Calculated properties

[r²SCAN] CaYGa2 (P4/mmm): mean Bader charge on calcium atoms = 1.30 e, mean Bader charge on yttrium atoms = 1.46 e, mean Bader charge on gallium atoms = -1.38 e
[r²SCAN+rVV10] C18H30N8NiO10 (P-1): N 2p orbital occupancy per atom = 3.6, N 2p-band center vs. VBM (occupied states) = -5.19 eV, H 1s orbital occupancy per atom = 0.6, H 1s-band center vs. VBM (occupied states) = -6.58 eV
[r²SCAN] YCm5N6 (C2/m): mean Bader charge on yttrium atoms = 1.96 e, mean net atomic charge of curium from Bader analysis = 1.74 e, mean Bader charge on nitrogen atoms = -1.78 e
[r²SCAN] ScZrPt2 (Cmcm): ω_p = 3.96 eV, square root of the mean-square Fermi velocity = 4.50 ×10⁵ m/s, figure of merit ρ_0λ = 15.3 ×10⁻¹⁶ Ω m², ω_p,min = 2.42 eV, ħω_p (max) = 5.66 eV, electrical resistivity times electron mean free path (ρ·λ) for transport along the best axis = 7.68 ×10⁻¹⁶ Ω m²